Simulation summary

DFT (LDA) predicts that ReSTe [R3m] has a density of electronic states g(E) within roughly 0.2 eV on either side of the Fermi level of 0.736 states/eV per atom and a mean Fermi speed of 3.285 10⁵ m/s. r2SCAN+SOC gives La2ScInO6 [P21/c] (remark: doubtful) a CBM effective mass of 1.42 m_e. r2SCAN+rVV10 predicts that Ge2Ga2Te5 [P-3m1] (-1.2% biaxial strain parallel to (0001)) has a cell parameter a of 4.041 angstrom, a unit-cell parameter c of 16.83 angstrom, a crystal density of 6.436 g/cc, a ⟨dNN⟩ of 2.799 angstrom, a smallest first-neighbour distance of tellurium of 2.699 angstrom and a maximum first-shell bond length around tellurium of 3.045 angstrom. DFT (r2SCAN) predicts that In3Ga2AlSb6 [Cm] has a formation enthalpy of -0.2 eV per atom. DFT (r2SCAN) gives In2GaP2Sb [P3m1] a CBM effective mass of 0.05 m_e. DFT (LDA) predicts that ScTaV2Re2 [Imm2] has a density of electronic states g(E) within roughly 0.2 eV on either side of the Fermi level of 0.473 states/eV per atom. rSCAN predicts that HfSiO4 [Pmmm] (at 5 GPa) has a CBM effective mass of 0.65 m_e. Measurements on TaC (rock salt, Fm-3m) find a bulk modulus of 283 GPa (single crystal, from measured single-crystal elastic constants). DFT (LDA) gives TaC [P63/mmc] (wurtzite starting geometry) a bulk elastic modulus of 282 GPa.